DFT results

Calculations on the (10-10) Y3IrAg2 surface (space group P-3m1) (4.3 Å thick film) with vdW-DF3-opt2 (remark: doubtful: it includes the strain energy of another functional's geometry) yield a surface energy per unit area of 1.33 J m-2.

Calculations on an iridium dopant on a nickel site (IrNi) in ZrNi2Si2 (space group I4/mmm) (1 in every 10 substituted) with r2SCAN yield a mean density of states in a window of roughly ±0.4 eV centred on EF of 0.543 states/eV per atom.

With HISS, we obtain for the (100) surface of CaRuSn (space group P4/nmm) (6.8 Å film) (remark: doubtful: it includes the strain energy of another functional's geometry) a surface energy per unit area of 1.36 J m-2.

With MACE-MPA-0 (machine-learned potential), we obtain for MgSc6Cu5 (space group Cmmm) a lowest zone-center optical phonon frequency (negative if imaginary) of 42.18 cm-1.